[B2GP-PLYP-D3(BJ)//ωB97X-D3(BJ)] gaseous NBr, name: nitrogen monobromide (remark: not checked against measurements): ionization energy without geometry relaxation = 10.89 eV, EA (vertical) = 0.70 eV, EA_ad (anion is a loosely bound fragment complex) = 1.28 eV, vertical photodetachment energy of the anion (loosely associated fragments) = 3.20 eV
[PBE0-D3(BJ)//ωB97X-D3(BJ)] gaseous Sn(CH2tBu)Cl3, name: trichloro(neopentyl)tin (remark: not checked against measurements): ionization energy without geometry relaxation = 10.11 eV, EA (vertical) = 0.36 eV, adiabatic electron affinity EA_ad = 1.72 eV, vertical electron detachment energy of the anion = 3.18 eV
[PBE0-D3(BJ)//ωB97X-D3(BJ)] gaseous AsHMe2, name: dimethylarsine: ionization energy without geometry relaxation = 8.98 eV, first adiabatic ionization energy = 8.31 eV
[r2SCAN-D4//ωB97X-D3(BJ)] gaseous TiMe3, name: trimethyltitanium (remark: not checked against measurements): ionization energy without geometry relaxation = 7.14 eV, first adiabatic ionization energy = 6.77 eV, EA (vertical) = 0.21 eV
[r2SCAN-D4//ωB97X-D3(BJ)] gaseous WCl3, name: tungsten trichloride (remark: not checked against measurements): ionization energy without geometry relaxation = 8.28 eV, EA (vertical) = 1.35 eV, adiabatic electron affinity EA_ad = 1.73 eV, vertical electron detachment energy of the anion = 2.50 eV
[r2SCAN-D4//ωB97X-D3(BJ)] gaseous Ir(allyl)(CO)3, name: (allyl)tricarbonyliridium (remark: not checked against measurements): ionization energy without geometry relaxation = 8.21 eV, first adiabatic ionization energy = 7.69 eV, adiabatic electron affinity (rearranged anion) = 0.93 eV, E(neutral) − E(anion) at the rearranged anion geometry = 1.67 eV
[PBE0-D3(BJ)//ωB97X-D3(BJ)] gaseous GeMe(OMe)3, name: trimethoxy(methyl)germane (remark: not checked against measurements): ionization energy without geometry relaxation = 9.52 eV, first adiabatic ionization energy = 9.05 eV
[CCSD(T)//ωB97X-D3(BJ)] gaseous InMe2(SMe), name: (methanethiolato)dimethylindium (remark: not checked against measurements): ionization energy without geometry relaxation = 8.62 eV, first adiabatic ionization energy = 8.10 eV, adiabatic electron affinity EA_ad = 0.59 eV, vertical electron detachment energy of the anion = 1.40 eV